With r2SCAN with HSE06 band edges + a hydrogenic model with r2SCAN's band mass, we obtain for a tellurium substitutional on phosphorus in GaP (gallium monophosphide) (remark: this method missed its lab check) a transition level ε(+/0) measured from the VBM of 2.23 eV and a transition level ε(+/0) measured down from the CBM of 0.03 eV. In experiments on GaP (F-43m), the defect level below the conduction band is 0.09 eV (for Te, donor, P site, optical or Hall) and the defect level below the conduction band is 93 meV (for Te, donor, P site).
Calculations on initially bare m-WO₃(001) after adsorption of 5.5 HBr/nm² (periodic surface cell, 1.08 nm² in area) with RPBE//r2SCAN+rVV10 yield a vacuum level offset between the modified and unmodified surfaces (modified minus unmodified), referenced to the bulk-like region of the slab of -0.22 eV.
Calculations on the reaction Zr-O + NH3 → Zr-NH2 + H-O of one molecule with one Zr-O bond in Zr₂Al₂O₇ in the amorphous state (for one 2.17 Å bond chosen as representative, with 7 O around the Zr under attack and 1 Al plus 2 Zr around the leaving O, at 97° and 107° to the bond) with r2SCAN on r2SCAN+rVV10 geometries (remark: barely checked against measurements; a learned potential made the glass; other bonds change too; probably about 0.2 eV too low, to judge by coupled cluster on molecules; the search is unsure in glasses with a metal; includes the molecule's move from another atom, where it may react more easily; the attacked bond doesn't fully break) yield an activation energy E_a from the lowest-energy pre-reaction state at the bond of 2.10 eV.
Calculations on Mo((CH₃)₃CN)2Cl₂* -> Mo(CH₃C(CH₂)(CH₃)N)((CH₃)₃CN)Cl₂* + H* on Mo(110) with 11.4×10¹⁴ O cm⁻² preadsorbed (slab area 1.75 × 10⁻¹⁴ cm² per cell) with RPBE//rev-vdW-DF2 (remark: the layer rearranges into a higher form than its reference, and a lower one may exist; it may split as it lands; the layer has a lower arrangement that the search missed; the barrier may be too high, as the path starts above the reactants' lowest state; the reactant is unbound in this method, so this means little) yield an activation barrier relative to the adsorbed reactant of 1.88 eV.
With PBEsol (partly with r2SCAN force constants) + T-matrix and Boltzmann transport, we obtain for an iron substitutional on gallium in alpha-gallium sesquioxide (charge state +2, 3 unpaired electrons, free-carrier scattering neglected, defect concentration 1 × 10²⁰ cm⁻³, directionally averaged) (remark: the same calculation in r2SCAN missed its lab check on dopants that give free carriers; the defect's scattering is probably a little low; leaves out scattering by the defect's spin or reorientation) a lattice thermal conductivity κ_L at room temperature for a boundary mean free path of 20 nm of 5.24 W m-1 K-1, a lattice thermal conductivity κ_L at room temperature for a boundary mean free path of 100 nm of 7.92 W m-1 K-1 and a lattice thermal conductivity κ_L at room temperature for a boundary mean free path of 1000 nm of 11.6 W m-1 K-1.
Calculations on an In atom (with a share of the trapped electrons; neighbours O at 2.16, 2.17, 2.20 and 2.64 Å; nearest metal In at 2.83 Å; 4.54 Å from the defect) at interstitial H (charge -1; as a hydroxyl; nearest metals Ga at 2.5 Å, In at 2.6 Å, In at 2.7 Å, Ga at 2.8 Å and In at 3.5 Å) in a-In-Ga-O (cation ratio In:Ga = 2:1) with r2SCAN (remark: not checked against measurements; a learned potential made the glass; it may ionize in a larger cell; metals trap two of the electrons, and in HSE06 such forms are almost never as stable as charge +1; without the cell's charged background, about 0.2 eV higher per unit of positive charge; with the core hole its sign may differ) yield an initial-state In 1s core-level binding energy shift relative to the In average in the defect-free film of 0.15 eV and an initial-state indium 1s core-electron binding energy minus that of the same atom without the defect of -0.42 eV.
Calculations on a lead substitutional on silicon in beta-trisilicon tetranitride (charge -1, spin 1/2, about Cs symmetry, nucleus: Pb with 4 N at 2.12 to 2.15 Å, part of the defect and with the most spin) with DD-PBE0 on HSE06 geometries (remark: this charge is never the stable one) yield a Voronoi spin population of the atom of 0.293 electrons.
Calculations on an O atom (bonded to 3 In and 1 Zn at 2.03 to 2.28 Å) in amorphous In-Ga-Zn-O (In:Ga:Zn = 10:1:1) (non-defective cell, melt-quench realization 6) with r2SCAN (remark: such values missed their lab check; a learned potential made the glass) yield a C_Q(¹⁷O) of -2.78 MHz and an electric field gradient asymmetry parameter of 0.55.
With r2SCAN ΔSCF, we obtain for an added Al atom (bonded to 5 O at 1.77 to 2.02 Å; 3.3 Å into the monoclinic HfO2(010) from the electrode's outer plane) at Al on Hf's site (3.3 Å into the monoclinic HfO2(010) from the electrode's outer plane) in a stack of MIM structure with a monoclinic HfO₂(010) dielectric and TiN(001) electrodes (remark: atoms' shifts narrowly missed their lab check; one small model of the interface; the stack has a lower, rebuilt form; the oxide's binding energies are probably too high) an Al 2p core-electron binding energy (CEBE) from the Fermi level, with one-line calibration to experiment of 75.27 eV.
With HSE06 on r2SCAN geometries, we obtain for an O atom (bonded to 1 Ga and 3 Zn at 1.85 to 2.29 Å) in amorphous Ga-Zn oxide (Ga:Zn = 1:5) (defect-free, quenched sample 6) (remark: such values missed their lab check; a learned potential made the glass) a C_Q(¹⁷O) of 3.45 MHz.
Calculations on Zn-Hf co-doped wurtzite AlN with 16.7% Zn and 16.7% Hf on the cation sites ((0001) film, in-plane biaxial strain -1%, a single quasi-random Al₃₂Zn₈Hf₈N₄₈ configuration, best (lowest) unconstrained path found for reversing P in 48 f.u.) with LDA (remark: not checked against measurements) yield a ferroelectric switching barrier of 80.1 meV per formula unit.
With HSE06 + one-dimensional multiphonon theory, we obtain for the iron-hydrogen pair (Fe_Ga–Hᵢ) in GaN (gallium mononitride) (N↑ − N↓ equivalent to 5 μB at q = +1 and 4 μB at q = 0, higher-lying local minimum at q = +1) (remark: the carrier changes its orbital on the way; one vibration describes it poorly; from an extrapolated curve; other routes probably dominate; such values missed their lab check badly, and real capture can be far faster) an electron-capture cross section of the +1 charge state at room temperature, direct multiphonon process of 9.5e-17 cm², an electron-capture cross section of the +1 charge state at 150 K, direct multiphonon process of 1.3e-16 cm², an electron-capture cross section of the +1 charge state at 450 K, direct multiphonon process of 1.1e-16 cm², a nonradiative electron capture coefficient at room temperature, direct multiphonon emission, for a center initially in charge state +1 of 2.5e-09 cm³/s and an activation energy of the electron capture cross-section near 300 K, charge state +1 of 0.00 eV.
Calculations on a cadmium substitutional on aluminum in alpha-aluminum(III) oxide (q = 0, S = 1/2, approximately C1 symmetry) with r2SCAN on HSE06 geometries yield a spin population summed over all Al atoms of -0.01 electrons, a spin population summed over all Cd atoms of 0.13 electrons and a spin population summed over all O atoms of 0.88 electrons.
With r2SCAN+rVV10, we obtain for the etch step *HfF4 + HF(g) → *HfF4-F + H (on 1 O) (HF splitting its H-F bond) on fluorinated monoclinic HfO2(-111), with 18.3 F per nm² (at a site where one Hf atom starts bonded to O at 1.96, O at 1.98, O at 2.22, F at 2.01, F at 2.05, F at 2.14, F at 2.34 Å, 1.31 nm² cell) (remark: the surface is metastable, as it has a lower form) a product-state length of the new Hf-F bond of 1.96 angstrom.
With r2SCAN, we obtain for C trapped at a vacancy in Ta [P42/mnm] (the lowest of the inequivalent Ta sites, C next to 7 Ta, host Ta displaced off the lattice sites) a closest C-Ta contact of 2.07 angstrom and an off-center displacement of C from the vacancy at the nearest ideal Ta site of 1.45 angstrom.
With HSE06 + one-dimensional multiphonon theory, we obtain for the silver-vacancy pair (Ag_Zn–V_Zn) in ZnO (zinc monoxide) (spin magnetic moments of 1 and 0 μB in charge states -2 and -3, respectively) (remark: the pair isn't bound at some charges; such values missed their lab check badly, and real capture can be far faster) an electron-capture cross section of the -2 charge state at room temperature, direct multiphonon process of 8.4e-21 cm², an electron-capture cross section of the -2 charge state at 150 K, direct multiphonon process of 2.7e-24 cm², an electron-capture cross section of the -2 charge state at 450 K, direct multiphonon process of 2e-19 cm², a nonradiative electron capture coefficient at room temperature, direct multiphonon emission, for a center initially in charge state -2 of 2e-13 cm³/s and an activation energy of the electron capture cross-section near 300 K, charge state -2 of 0.24 eV.